First-principles data

Within DD-PBE0 on HSE06 geometries, a nearest-neighbor Li_Ga–Zr_Ga pair in beta-Ga2O3 in C2/m, no. 12 (charge +1, spin 1, on the Ga site with 4 O at a mean 1.84 Å and the Ga site with 6 O at a mean 2.00 Å, about C1 symmetry, nucleus: Li with 4 O at 1.82 to 1.95 Å, part of the defect, 1.95 Å from the atom with the most spin) is found to have a contact hyperfine coupling to the lithium-7 nucleus of -3.17 MHz, a dipolar HFCC A_dip of ⁷Li (A∥ = A_iso + 2A_dip) of -1.61 MHz, a CQ(⁷Li) of 0.17 MHz and a N↑ − N↓ in the atom's Voronoi cell of -0.004 electrons.
Ga on Al's site next to Li on Al's site in wurtzite AlN in P63mc (charge +1, spin 3/2, about Cs symmetry, nucleus: Li with 4 N at 2.01 to 2.10 Å, part of the defect, 2.09 Å from the atom with the most spin) was studied in HSE06, where its contact hyperfine coupling to the lithium-7 nucleus equals -3.37 MHz, its dipolar HFCC A_dip of ⁷Li (A∥ = A_iso + 2A_dip) equals -1.08 MHz, its CQ(⁷Li) equals 0.13 MHz, its N↑ − N↓ in the atom's Voronoi cell equals 0.126 electrons, its s-projected spin magnetization within the atom's PAW sphere equals -0.001 electrons and its p-orbital spin population in the atom's PAW sphere equals 0.019 electrons.
A nearest-neighbor Li_Zn–Zn_Ga pair in InGaZnO4 in P2/m, no. 10 (Ga and Zn ordered in rows, charge +1, spin 3/2, about C1 symmetry, nucleus: Li with 5 O at 1.91 to 2.31 Å, part of the defect, 1.97 Å from the atom with the most spin) was studied in HSE06, where its contact hyperfine coupling to the lithium-7 nucleus equals -2.20 MHz, its dipolar HFCC A_dip of ⁷Li (A∥ = A_iso + 2A_dip) equals 1.04 MHz, its CQ(⁷Li) equals 0.13 MHz, its N↑ − N↓ in the atom's Voronoi cell equals -0.009 electrons, its s-projected spin magnetization within the atom's PAW sphere equals -0.001 electrons and its p-orbital spin population in the atom's PAW sphere equals -0.002 electrons.
A nearest-neighbor B_Mg–Li_Mg pair in MgO (charge +1, spin 1/2, about Cs symmetry, nucleus: Li with 6 O at 1.99 to 2.26 Å and 1 B at 2.44 Å, part of the defect, 3.85 Å from the atom with the most spin) was studied in PBEsol on HSE06 geometries (remark: HSE06, which gave the structure, may spread the hole too far), where its contact hyperfine coupling to the lithium-7 nucleus equals -0.22 MHz, its dipolar HFCC A_dip of ⁷Li (A∥ = A_iso + 2A_dip) equals 0.27 MHz, its CQ(⁷Li) equals -0.07 MHz and its N↑ − N↓ in the atom's Voronoi cell equals 0.000 electrons.